Computed values

compound & symmetry & case & functional & remark & result \\
\hline
(V_N + 2H) defect near the interface of Al$_{2}$SiO$_{5}$ with the GaN(0001) substrate & - & Al$_{2}$SiO$_{5}$/GaN interface 1, gallium-polar (0001) orientation of the GaN, 1.5 Å into the GaN & HISS & one site in one model; a metastable level in HSE06; includes a wider rearrangement of the stack; its depth differs with its charge; the same calculation in HSE06 missed its lab check & E$_{t}$ − E$_{v}$ (+2/+1), GaN 1.46 eV \\
MgZnO$_{2}$ & Pmc2$_{1}$, orthorhombic & Cu-for-Zn substitution (Cu$_{\mathrm{Zn}}$), ordered alloy & r²SCAN with HSE06 band edges & this method missed its lab check on levels & zero-phonon line for electron capture in charge state +1 2.66 eV; relaxation energy E$_{rel}$ (electron capture, initial charge +1) 0.65 eV; mean phonon energy E$_{ph}$ for capture of an electron by the +1 charge state 68 meV; HR factor S, lower limit (e⁻ capture, charge state +1) 9.5; configuration-coordinate crossing-point barrier for electron capture by the +1 charge state 1.57 eV; spectral width of the emission at room temperature (e⁻ capture, initial q = +1) 0.53 eV \\
excess boron atom in a-W$_{2}$N & - & mean of per-cell values, not corrected for tunneling & PBEsol + harmonic transition-state theory on rescaled r²SCAN geometries and vibrations & not checked against measurements; the glass itself settled at a site, which makes this unsure; a most stable site has a host atom moved to another place, and a lower one may have been missed; a cell of the glass isn't fully settled; the settled glass's own saddles weren't calculated, which makes the barrier unsure; for H in metallic glasses such barriers are mostly above the measured ones; a learned potential made the glass; may be off by several orders of magnitude & log10 diff. coeff. (m²/s) at 25 °C -57.9; log10 diff. coeff. (m²/s) at 100 °C -47.6; log10 diff. coeff. (m²/s) at 400 °C -29.3 \\
zinc-blende ZnS & F$\bar{4}$3m, cubic & Br diffusing interstitially, path: the lowest for long-range travel, charge +1 & DFT (PBEsol) & not checked against measurements & lowest principal value of the elastic dipole difference, saddle point minus orientation-averaged ground state (positive = expansive) -2.3 eV; intermediate principal component of the activation elastic dipole, saddle point minus orientation-averaged ground state (positive if it expands the crystal) -1.9 eV; highest principal value of the activation elastic dipole tensor (saddle point minus orientation-averaged ground state, positive for expansion) 2.1 eV \\
ZB InP & - & interstitial H paired with a S-for-P substitution (H$_{\mathrm{i}}$–S$_{\mathrm{P}}$), lowest-energy structure taken separately for each charge & r2SCAN meta-GGA & the pair may not be bound & relaxation volume at charge +2, Fermi level at the top of the valence band 18.3 Å3; V$_{rel}$ (q = +2, E$_{F}$ = CBM) 45.7 Å3; min. slope of formation energy vs. (001) biaxial tensile strain across orientational variants of the defect, q = +2, E$_{F}$ = VBM -72 meV/%; biaxial strain coefficient of the defect formation energy ((001) plane, tensile positive), highest value over all orientations, charge state +2, Fermi energy at the valence-band edge -70 meV/%; strain derivative of the defect formation energy for uniaxial stress along [110] (tensile strain positive), charge state +2, E$_{F}$ at the VBM, minimum over defect orientations -45 meV/%; maximum strain derivative of the defect formation energy over orientations, uniaxial tension along [110], charge state +2, Fermi level at the VBM -25 meV/% \\
Sb substituting for Si at the coincidence interface of B20 CoSi(001) with N-terminated TiN(111) & - & most stable site, one solute atom per 1.15 nm², matched at 6:15 surface cells, rotated by 0°, TiN strained by 1.5% and -2.4% & r2SCAN meta-GGA & an idealized interface, with no sites tried inside the TiN; r2SCAN probably overstates its magnetism; may not be fully relaxed; the host has moments that may be an artifact; the interface was relaxed in a higher electronic state & shortest Sb-N distance from the solute 2.15 angstrom; shortest Sb-Co distance from the solute 2.43 angstrom; shortest Sb-Si distance from the solute 2.77 angstrom; Sb solute charge from Bader analysis 0.65 e; Sb solute Voronoi volume 13.2 Å3 \\
product complex of the gas-phase protonolysis Sn(N(CH$_{3}$)$_{2}$)4 + N$_{2}$H$_{4}$ → Sn(N(CH$_{3}$)$_{2}$)3(NH$_{2}$NH) + HN(CH$_{3}$)$_{2}$ & - & 2S+1 = 1 & ωB97X-D3(BJ) & - & d(H–N) for the bond formed by the reaction 1.02 angstrom; H-N MBO (bond formed on reaction) 0.93 \\
F-for-O substitution in amorphous Ga-Zn oxide with 5 Ga to every 1 Zn & - & at E$_{F}$ = E$_{CBM}$, against ½F$_{2}$ and ½O$_{2}$ & HSE06 hybrid DFT & a learned potential made the glass; not checked against measurements & formation energy standard deviation among defect sites, charge +1 0.40 eV; formation energy standard deviation among defect sites, charge -1 0.42 eV \\
bare β-Ga2O3(010) & - & ordered monolayer of the alcohol C12H26O (R-OH → RO* + H*, R = dodecyl, H* on a surface anion), 4.37 molecules per nm², 3 per cell & optB88-vdW on rev-vdW-DF2 geometries & this kind of calculation missed its lab check; such changes were mostly too negative & coating-induced vacuum level shift without band bending -1.81 eV \\
splitting of Mo(PF$_{3}$)$_{6}$* into Mo(PF$_{3}$)$_{5}$* and PF$_{3}$* on the (110) face of molybdenum with preadsorbed nitrogen at 4.6 × 10¹⁴ cm⁻² & - & surface cell area 1.75 nm² & harmonic transition-state theory on r²SCAN+rVV10//rev-vdW-DF2 & the same calculation in rev-vdW-DF2 missed its lab check on clean surfaces' barriers; the layer rearranges into a higher form than its reference, and a lower one may exist; an adsorbed state may be short-lived; the search may have missed a lower arrangement of the layer; only an estimate, as no saddle converged & log10(k$_{rev}$/s⁻¹) at 300 °C, per site at unit coverages -27.6 \\
Mg at the Σ19(331)[1$\bar{1}$0] STGB in fcc Cu & - & on the Cu site under the strongest compression, 1 solute/1.11 nm² & r2SCAN meta-GGA & this method missed its lab check & dopant or impurity segregation energy, bulk Cu substitutional site as zero (negative if trapped) 0.18 eV \\
non-crystalline In-Ga oxide of metal composition In:Ga = 3:1 & - & O atom (bonded to 4 In; 3.38 Å from the defect) at interstitial H (charge +1; as a hydroxyl; nearest metals In at 2.4 Å, In at 2.4 Å, In at 2.8 Å, In at 2.9 Å and In at 2.9 Å) & LAK on r²SCAN geometries & such values missed their lab check; a learned potential made the glass & nuclear quadrupole coupling constant C_Q of ¹⁷O -1.60 MHz \\
Rh & Fm$\bar{3}$m, cubic & [110] compression with full transverse and shear relaxation & RPBE & past the first instability in r2SCAN & true compressive stress at 18.5% compression 110.2 GPa; true compressive stress at 19% compression 108.5 GPa; true compressive stress at 20% compression 114.8 GPa; true compressive stress at 22% compression 139.2 GPa \\
low quartz (SiO$_{2}$) & - & interstitial Li paired with a Ge-for-Si substitution (Li$_{\mathrm{i}}$–Ge$_{\mathrm{Si}}$), lowest-energy structure taken separately for each charge & HSE06 hybrid DFT & not checked against measurements & E(1+/1-) - E$_{VBM}$ 5.24 eV; pressure derivative of the (+1/-1) level position above the valence-band maximum 91 meV/GPa; rate of change with pressure of E$_{C}$ − E$_{T}$ for the (+1/-1) level 14 meV/GPa \\
4H-SiC & - & Sc-for-Si substitution paired with a F-for-C substitution (Sc$_{\mathrm{Si}}$–F$_{\mathrm{C}}$), 4H polytype, charge +2, on the C site with 4 Si at 1.88 to 1.90 Å and the Si site with 4 C at 1.88 to 1.89 Å, atom: C with 3 Si at 1.83 to 1.84 Å and 1 Sc at 2.08 Å, 2.1 Å from the defect & HSE06 ΔSCF on r²SCAN geometries & such values missed their lab check & C 1s core-level shift relative to the same site in the perfect crystal -0.26 eV; C 1s core-level shift with respect to the site-averaged pristine bulk value -0.29 eV \\
single Cs atom on freestanding 1T-TiS$_{2}$ monolayer with one S vacancy in the top S layer & - & - & HSE06+rVV10 on r²SCAN+rVV10 geometries & not checked against measurements & through-sheet diffusion barrier from above, starting at the landing site 6.31 eV; activation energy for passing through the sheet from below, starting from the landing site 6.22 eV \\